formula; method; remark; result
cubic PbSe (100)/cubic RbH (100) interface, coincidence cell 2; r2SCAN+rVV10 with HSE06 band edges; -; "band offset VBM(PbSe) − VBM(RbH) 1.45 eV; band offset CBM(PbSe) − CBM(RbH) -2.14 eV"
stannite Ag2ZnSnS4 (001)/tetragonal BaTiO3 (100) interface; r2SCAN+rVV10 with HSE06 band edges; -; "band offset VBM(Ag2ZnSnS4) − VBM(BaTiO3) 1.56 eV; band offset CBM(Ag2ZnSnS4) − CBM(BaTiO3) -0.402 eV"
P4/nmm LaOF(101) on F-43m InP(111)A, fit 3; r2SCAN+rVV10 with HSE06 band edges; -; "band offset VBM(LaOF) − VBM(InP) -2.71 eV; band offset CBM(LaOF) − CBM(InP) 2.30 eV"
tetragonal Zr3GeO8 (001)/β-TeO3 (01-12) interface; r2SCAN+rVV10 with HSE06 band edges; -; "band offset VBM(Zr3GeO8) − VBM(TeO3) 0.830 eV; band offset CBM(Zr3GeO8) − CBM(TeO3) 3.40 eV"
cubic RbGeI3 (100)/cubic Ge (110) interface, coincidence cell 3; r2SCAN+rVV10 with HSE06 band edges; -; "band offset VBM(RbGeI3) − VBM(Ge) 0.366 eV; band offset CBM(RbGeI3) − CBM(Ge) 0.0531 eV"
cubic LiBr (110)/orthorhombic Rb2S3 (100) interface, coincidence cell 3; r2SCAN+rVV10 with HSE06 band edges; -; "band offset VBM(LiBr) − VBM(Rb2S3) -1.68 eV; band offset CBM(LiBr) − CBM(Rb2S3) 2.06 eV"
cubic Cu3NbSe4 (110)/cubic BAs (110) interface; r2SCAN+rVV10 with HSE06 band edges; -; "band offset VBM(Cu3NbSe4) − VBM(BAs) -0.640 eV; band offset CBM(Cu3NbSe4) − CBM(BAs) -0.246 eV"
wurtz-stannite Cu2ZnSiS4 (010)/orthorhombic AgCu2PS4 (010) interface; r2SCAN+rVV10 with HSE06 band edges; -; "band offset VBM(Cu2ZnSiS4) − VBM(AgCu2PS4) -0.0777 eV; band offset CBM(Cu2ZnSiS4) − CBM(AgCu2PS4) 0.128 eV"
tetragonal Ba2SnO4 (001)/tetragonal InPS4 (100) interface; r2SCAN+rVV10 with HSE06 band edges; -; "band offset VBM(Ba2SnO4) − VBM(InPS4) 1.68 eV; band offset CBM(Ba2SnO4) − CBM(InPS4) 2.64 eV"
monoclinic Al2O3 (100)/orthorhombic AlInN2 (100) [wurtzite (11-20)] interface; r2SCAN+rVV10 with HSE06 band edges; -; "band offset VBM(Al2O3) − VBM(AlInN2) -2.17 eV; band offset CBM(Al2O3) − CBM(AlInN2) 1.95 eV"
cubic HfO2 (110)/trigonal CaCd2As2 (10-11) interface; r2SCAN+rVV10 with HSE06 band edges; -; "band offset VBM(HfO2) − VBM(CaCd2As2) -3.95 eV; band offset CBM(HfO2) − CBM(CaCd2As2) 0.578 eV"
trigonal BaMg2As2 (0001)/rhombohedral Bi2Te2Se (0001) interface; r2SCAN+rVV10 with HSE06 band edges; -; "band offset VBM(BaMg2As2) − VBM(Bi2Te2Se) 1.01 eV; band offset CBM(BaMg2As2) − CBM(Bi2Te2Se) 2.29 eV"
cubic Si (110)/tetragonal BaAu2O4 (112) interface; r2SCAN+rVV10 with HSE06 band edges; -; "band offset VBM(Si) − VBM(BaAu2O4) 1.09 eV; band offset CBM(Si) − CBM(BaAu2O4) -0.798 eV"
F-43m LiZnP(110) on F-43m TbNiSb(110); r2SCAN+rVV10 with HSE06 band edges; 4f levels left out; "band offset VBM(LiZnP) − VBM(TbNiSb) -0.530 eV; band offset CBM(LiZnP) − CBM(TbNiSb) 0.874 eV"
orthorhombic BaTiO3 (010)/cubic CsCl (110) interface; r2SCAN+rVV10 with HSE06 band edges; -; "band offset VBM(BaTiO3) − VBM(CsCl) 0.941 eV; band offset CBM(BaTiO3) − CBM(CsCl) -2.13 eV"
orthorhombic BaTiO3 (100)/cubic PbS (100) interface; r2SCAN+rVV10 with HSE06 band edges; -; "band offset VBM(BaTiO3) − VBM(PbS) -2.47 eV; band offset CBM(BaTiO3) − CBM(PbS) 0.607 eV"
cubic Ba2MgWO6 (110)/tetragonal CuInS2 (110) interface; r2SCAN+rVV10 with HSE06 band edges; -; "band offset VBM(Ba2MgWO6) − VBM(CuInS2) -2.28 eV; band offset CBM(Ba2MgWO6) − CBM(CuInS2) 0.821 eV"
tetragonal BaSrTi2O6 (110) [perovskite (100)]/cubic CsCl (110) interface, coincidence cell 3; r2SCAN+rVV10 with HSE06 band edges; -; "band offset VBM(BaSrTi2O6) − VBM(CsCl) 0.494 eV; band offset CBM(BaSrTi2O6) − CBM(CsCl) -2.79 eV"
Pm-3m Ca3PN(100) on P-3m1 BaMg2Sb2(10-11); r2SCAN+rVV10 with HSE06 band edges; -; "band offset VBM(Ca3PN) − VBM(BaMg2Sb2) 0.314 eV; band offset CBM(Ca3PN) − CBM(BaMg2Sb2) 0.766 eV"
Pnma GdGaO3(001) on Fd-3m Si(110); r2SCAN+rVV10 with HSE06 band edges; 4f levels left out; "band offset VBM(GdGaO3) − VBM(Si) -3.86 eV; band offset CBM(GdGaO3) − CBM(Si) 0.847 eV"
tetragonal CdGeAs2 (100)/hexagonal ZnO (10-10) interface; r2SCAN+rVV10 with HSE06 band edges; -; "band offset VBM(CdGeAs2) − VBM(ZnO) 1.95 eV; band offset CBM(CdGeAs2) − CBM(ZnO) -0.122 eV"
tetragonal BaSrTi2O6 (110) [perovskite (100)]/orthorhombic SrBi2Ta2O9 (100) interface; r2SCAN+rVV10 with HSE06 band edges; -; "band offset VBM(BaSrTi2O6) − VBM(SrBi2Ta2O9) 0.0231 eV; band offset CBM(BaSrTi2O6) − CBM(SrBi2Ta2O9) -0.407 eV"
PbFCl-type BaHCl (001)/hexagonal WSe2 (0001) interface; r2SCAN+rVV10 with HSE06 band edges; -; "band offset VBM(BaHCl) − VBM(WSe2) -1.30 eV; band offset CBM(BaHCl) − CBM(WSe2) 1.72 eV"
P-3m1 Ge2Sb2Te5(0001) on P4mm BaTiO3(110); r2SCAN+rVV10 with HSE06 band edges; -; "band offset VBM(Ge2Sb2Te5) − VBM(BaTiO3) 2.38 eV; band offset CBM(Ge2Sb2Te5) − CBM(BaTiO3) -0.567 eV"
Cmce LaOS(110) on P63/mmc GaS(0001); r2SCAN+rVV10 with HSE06 band edges; -; "band offset VBM(LaOS) − VBM(GaS) 1.94 eV; band offset CBM(LaOS) − CBM(GaS) 2.17 eV"
X1-La2SiO5 (10-1)/orthorhombic Sr3GeO (100) interface; r2SCAN+rVV10 with HSE06 band edges; -; "band offset VBM(La2SiO5) − VBM(Sr3GeO) -4.83 eV; band offset CBM(La2SiO5) − CBM(Sr3GeO) 0.751 eV"
cubic CaS (100)/hexagonal BeO (11-20) interface; r2SCAN+rVV10 with HSE06 band edges; -; "band offset VBM(CaS) − VBM(BeO) 3.07 eV; band offset CBM(CaS) − CBM(BeO) -3.13 eV"
P-4m2 Ga2AsP(001) [zincblende (100)] on I-42d SiO2(001); r2SCAN+rVV10 with HSE06 band edges; -; "band offset VBM(Ga2AsP) − VBM(SiO2) 4.10 eV; band offset CBM(Ga2AsP) − CBM(SiO2) -1.96 eV"
rhombohedral MoS2 (0001)/rhombohedral Al2O3 (0001) interface; r2SCAN+rVV10 with HSE06 band edges; -; "band offset VBM(MoS2) − VBM(Al2O3) 1.40 eV; band offset CBM(MoS2) − CBM(Al2O3) -5.38 eV"
zinc-blende ZnTe (110)/orthorhombic LiC (011) interface; r2SCAN+rVV10 with HSE06 band edges; -; "band offset VBM(ZnTe) − VBM(LiC) 2.15 eV; band offset CBM(ZnTe) − CBM(LiC) -0.462 eV"
trigonal Pr2O2S (0001)/rock-salt KI (100) interface; r2SCAN+rVV10 with HSE06 band edges; 4f levels left out; "band offset VBM(Pr2O2S) − VBM(KI) 0.623 eV; band offset CBM(Pr2O2S) − CBM(KI) -0.212 eV"
P-421m AgYTe2(001) on I41/a ZrGeO4(001); r2SCAN+rVV10 with HSE06 band edges; -; "band offset VBM(AgYTe2) − VBM(ZrGeO4) 3.97 eV; band offset CBM(AgYTe2) − CBM(ZrGeO4) -0.416 eV"